Computed values

Hf4FeS8 (space group C2/m, No. 12) by r2SCAN → N(E_F) including spin-orbit coupling 0.31 per eV per atom, atomization energy per atom with SOC 5.61 eV atom⁻¹